| Formula | Symmetry | System | Method | Density of electronic states g(E) within roughly 0.2 eV on either side of the Fermi level [states/eV per atom] |
|---|---|---|---|---|
| Hf4CN | Cmmm | (010) facet, 15.1 Å film | DFT (PBEsol) | 0.602 |
| TiAl4 | - | (100) film, about 11 Å thick ({210} on the underlying cubic axes), with Ag for the outermost Al | DFT (PBE) | 0.585 |